Simulation summary

## molybdenum monocarbide (MoC) (P-6m2), iridium diffusing interstitially
DFT (r2SCAN) results
remark: not checked against measurements
Em in the (001) plane: 1.08 eV
upper bound on the migration barrier for three-dimensional diffusion: 3.08 eV
solution energy at the highest saddle point, relative to bulk Ir: 10.65 eV
energy of the true interstitial relative to the lowest-energy configuration, in which it occupies a host site: 0.51 eV
interstitial migration energy Em along a path that never takes a substitutional site: 4.43 eV

## aqueous-phase reaction of HF with SiH(SiH3)2-SiH3 (Si cluster model) that breaks the Si-Si bond, 4 further explicit waters, etchant at 1 mol/L, associative path
DLPNO-CCSD(T)/CBS//B3LYP-D4 plus ωB97M-V/SMD solvation results
remark: this method missed its lab check
Gibbs free energy of association of the separated reactants into the reactant complex at 25 °C: 33.9 kJ mol⁻¹
ΔG_TS1 vs. isolated reactants (Si–F bond making plus 2 H transfers, T = 25 °C): 101.8 kJ mol⁻¹
G(adduct intermediate) − G(separated reactants) at 25 °C: 98.3 kJ mol⁻¹
Gibbs energy ΔG of the second TS (silicon–silicon bond cleavage and hydrogen transfer) relative to the separate reactants at 25 °C: 135.9 kJ mol⁻¹
free energy of the product complex with respect to the isolated reactants at 25 °C: -29.1 kJ mol⁻¹

## monoclinic gallia, beryllium-hafnium pair (BeGa–HfGa), in its lowest form at each charge
DFT (r2SCAN) results
remark: not checked against measurements
V_rel (q = +1, EF = VBM): 0.7 Å^3
relaxation volume ΔV_rel of the +1 charge state, Fermi energy at the conduction band edge: 7.9 Å^3

## amorphous Na2Si2O5, one Ar atom, at one cell's lowest site, centred 2.35 Å from the nearest atom of the undisturbed glass, closest contact Ar to Na 2.73 Å
r²SCAN+rVV10 results
remark: not checked against measurements; a learned potential made the glass
E(host + dissolved gas) − E(host) − E(free gas): 0.27 eV
ZPE correction to the solution energy: 0.02 eV

## vitreous CaMgSi2O6, one N2 molecule, at one cell's bottleneck, in a ring of 2 Ca, 1 Mg, 4 Si and 7 O atoms, centred 2.17 Å from the nearest atom of the undisturbed glass, closest contact N to O 2.43 Å, at the transition state
r²SCAN+rVV10 results
remark: a learned potential made the glass; bonds of the glass change
molecular Bader charge: -0.07 e
length of the intramolecular bond (r_intra): 1.116 Å
largest atomic displacement u_max (glass atoms only): 2.03 Å
host strain energy: 0.94 eV
host distortion energy retained after the gas is removed: 0.35 eV

## HCl/hydroxylated m-ZrO2(-111), θ(HCl) = 0.8 nm⁻², bridging OH before adsorption 4.5 nm⁻², 1.33 nm² cell
r²SCAN+rVV10 results
remark: a rebuilt layer, which a real surface needn't reach
surface-modification-induced change in vacuum level relative to the electrostatic potential at the slab center: 0.25 eV

## hafnium dioxide (HfO2), recoiling O atom, monoclinic baddeleyite structure, axes a < b < c, β = 99°, bonded to 3 Hf, 192-atom cell at 0 K, kicked about 3° off [001], 69° from pointing at a bonded neighbour, on a line that passes 1.0 Å from the O atom 2.6 Å ahead, one trajectory after a recoil of 24.8 eV
r²SCAN molecular dynamics results
remark: may be off, as a trajectory didn't conserve energy well
recoil atom kinetic energy after 311.49 fs: 0.01 eV
recoil atom kinetic energy after 468.99 fs: 0.05 eV
recoil atom kinetic energy after 701.48 fs: 0.01 eV

## chlorinated (110) surface of rutile TiO2 bearing 2.6 Cl/nm² at terminal sites and 2.6 Cl/nm² at bridging sites, etch step *TiCl + HF(g) → *TiCl-F + H (on 1 O) (HF splitting its H-F bond), 1.15 nm² cell
rev-vdW-DF2//r²SCAN+rVV10 results
remark: not checked against measurements; includes the strain of a crowded layer; other bonds change too; sensitive to the slab's thickness; the product isn't quite the equation's
energy of reaction, separated reactants to product: -1.06 eV